Task: estimate the DD-r2SCAN result for the B_Hf defect in monoclinic HfO₂ (space group P2₁/c) (net magnetization 1 μB (q = 0), 0 μB (q = -1)) (remark: it has rearranged away from the named sites).
Answer: mass-weighted lattice relaxation ΔQ between the 0 and -1 charge states 3.21 amu^½ Å and max. atomic displacement, 0/-1 0.20 Å